{"formula": "the reaction Ti(CH3CH(CH2)CH3)Br3* → Ti(CH3C(CH2)CH3)Br3* + H* on Al-terminated Al3Ti(110)", "xc": "optB88-vdW//rev-vdW-DF2", "remark": "the same calculation in rev-vdW-DF2 missed its lab check; further bonds break past the saddle", "activation energy (Ea) relative to the adsorbed reactant state [eV]": 0.77}
{"formula": "the reaction CH3N* → CH2N* + H* on Al-terminated Al3Ta(110)", "xc": "rev-vdW-DF2", "remark": "this method missed its lab check", "activation energy (Ea) relative to the adsorbed reactant state [eV]": 1.27}
{"formula": "the reaction SiI2OCH(CH2N(CH3)2)(CH3)* → dmap* + SiI2* on Ni-terminated δ-Ni2Si(100) (axes b < a < c)", "case": "dmap: 1-dimethylamino-2-propoxide", "xc": "rev-vdW-DF2", "remark": "this method missed its lab check; a lower path, on which other bonds change too, may exist", "activation energy (Ea) relative to the adsorbed reactant state [eV]": 1.24}
{"formula": "Mo(PF2)(PF3)2(ads) → Mo(PF3)2(ads) + PF2(ads) on Mo(110)", "xc": "optB88-vdW//rev-vdW-DF2", "remark": "the same calculation in rev-vdW-DF2 missed its lab check", "activation energy (Ea) relative to the adsorbed reactant state [eV]": 0.45}